Computed values

When hexagonal Pb$_{2}$CdMgNa$_{4}$ [P$\bar{6}$m2, hexagonal] is calculated with r²SCAN, the density of states at the Fermi level with spin-orbit coupling is 0.04 per eV per atom.

When monoclinic Sn$_{2}$La$_{4}$N [P2$_{1}$/m, monoclinic] is calculated with r²SCAN, the density of states at the Fermi level with spin-orbit coupling is 0.21 per eV per atom.

When Mg3Ni2Sn3 [Cmcm] is calculated with r²SCAN, the density of states at the Fermi level with spin-orbit coupling is 0.41 per eV per atom.

When hexagonal Ni$_{2}$HfYAs$_{2}$ [P6$_{3}$/mmc, hexagonal] is calculated with r²SCAN, the density of states at the Fermi level with spin-orbit coupling is 0.38 per eV per atom.